compound	symmetry	theory	remark	result
Sc<sub>2</sub>HfZn<sub>6</sub>	P6/mmm, #191	optB88-vdW	-	heat of formation -0.3 eV/atom
In7N2P4As	R3m	r²SCAN	without LO-TO splitting	maximum zone-center phonon frequency (no LO-TO splitting) 516 cm-1
Tl<sub>2</sub>HfBr<sub>2</sub>I<sub>4</sub>	C2/m, #12	PET-OMat-S (machine-learned potential)	-	heat of formation -1.1 eV/atom
NbCo2Si2	I4/mmm	HSE	-	volume 12 A^3/atom